Calculated properties

Compound & Space group & System & Functional & Remark & Cleavage energy E$_{cl}$ [J/m²] \\
\hline
1T-platinum diselenide & P-3m1 & atomically thin sheet, layer number N = 1 & PBE+D3(BJ) & - & 0.6 \\
ordered Hf$_{0.75}$Zr$_{0.25}$Se$_{2}$ & C2/m & atomically thin sheet, layer number N = 1 & PBE+D3(BJ) & - & 0.4 \\
Mg$_{2}$ZnCl$_{6}$ & C2/m & atomically thin sheet, layer number N = 1 & PBE+D3 & - & 0.2 \\
In4Se3S & C2/m & sheet, 1 layer & PBE+D3(BJ) & - & 0.3 \\
zirconium nitride bromide (ZrNBr) & Pmmn & atomically thin sheet, layer number N = 1 & MACE-MPA-0+D3(BJ) (machine-learned potential) & - & 0.2 \\
titanium disulfide (TiS$_{2}$) & P-3m1 & atomically thin sheet, N = 4 layers & PBE+D3(BJ) & - & 0.6 \\
rhombohedral molybdenum disulfide & - & atomically thin sheet, N = 5 layers & PBE+D3(BJ) & - & 0.6 \\
ordered InSe$_{0.5}$S$_{0.5}$ & P-3m1 & atomically thin sheet, layer number N = 1 & MACE-MPA-0+D3(BJ) (machine-learned potential) & - & 0.3 \\
CaMg$_{2}$I$_{6}$ & C2/m & atomically thin sheet, layer number N = 1 & PBE+D3(BJ) & - & 0.2 \\
BiSbBr$_{6}$ & R3 & atomically thin sheet, N = 2 layers & optB88-vdW & - & 0.3 \\
ordered Ge$_{0.5}$Si$_{0.5}$P & Cm & atomically thin sheet, N = 3 layers & PBEsol+D3 & doubtful: it includes the strain energy of another functional's geometry & 0.6 \\
1T-TiSe2 & P-3m1 & sheet, 5 layers & DFT-LDA & - & 0.3 \\